r²SCAN gives orthorhombic Ga4La3Pd4 (Immm) a r²SCAN adsorption energy of O of -2.17 eV.

r²SCAN predicts that a neutral O vacancy in AlRu2O6 (P321) has a ΔM_tot per vacancy of 1.12 μ_B.

r2SCAN+rVV10 gives orthorhombic Cr2LaO6Pr (Pmc21) an interband spacing to the next-higher band at the electron band edge of 0.07 eV, a minimum energy spacing between the highest and second-highest valence bands near the band edge of 0.00 eV, a hole effective mass in the lightest direction of 4.19 m_0, an effective hole mass m_h* along the direction of largest mass of 5.42 m_0, an abs(E_v↑ − E_v↓) of 0.00 eV and a vertical energy spacing from the valence band edge to the next band below of 0.00 eV.

r²SCAN predicts that Sc2Mn12Si7 (P-6) has a rigidity modulus of 67 GPa and a Young's modulus (Y) of 161 GPa.

HSE06 predicts that chalcopyrite lithium indium telluride has a calculated minimum direct energy gap of 2.32 eV and a calculated E_g (with SOC) of 2.02 eV. Experiment gives it a band gap of 1.5 eV (tetragonal, direct).

r²SCAN predicts that the (221) orthorhombic potassium metatitanate surface (Cmcm) has a γ_surf of 0.57 J m-2.

r²SCAN gives B1 manganese(II) oxide a formation energy per atom of -1.87 eV atom⁻¹. Experimentally, it has a formation enthalpy of -385 kJ/mol (cubic, 298 K).

r2SCAN+rVV10 gives rock-salt tin arsenide a net spin moment of 0.00 μB/atom.